First-principles data

Task: estimate the PBEsol ΔSCF on r2SCAN+rVV10 geometries result for a surface Cu atom (bonded to 9 Cu, and to C and Fe of the adsorbate; level with the adsorbate-free surface's top heavy atom; one of 2 alike) beside reacted Fe(CO)5 (split into C4FeO4 (on Cu) and CO (on Cu)) on pristine copper (111) substrate (coverage 1.14 per nm²) (remark: its lab check passed, but had no case like this; other products may be lower).
Answer: core-level Cu 2p3/2 binding energy (from the Fermi level, calibrated to one measured line) 932.97 eV and core-level Cu 2p3/2 binding-energy shift (relative to the substrate's own line) 0.16 eV